{"formula": "bare Cu(100) slab", "case": "surface Cu atom (bonded to 8 Cu, and to F of the adsorbate; 0.1 Å above the adsorbate-free surface's top heavy atom; one of 6 alike) beside reacted SF6 (split into F3S (with no bond to the surface) and 3 × F (on Cu)), at a coverage of 0.99/nm²", "xc": "r2SCAN ΔSCF on r2SCAN+rVV10 geometries", "remark": "its lab check passed, but had no case like this; other products may be lower", "Cu 2p3/2 BE (vs. E_F, one-point calibration to experiment) [eV]": 932.21, "ΔE_B(Cu 2p3/2) relative to the substrate line [eV]": -0.59, "initial-state contribution to the Cu 2p3/2 core-level shift relative to the substrate peak [eV]": -0.75, "final-state contribution to the Cu 2p3/2 core-level shift relative to the substrate peak [eV]": 0.16}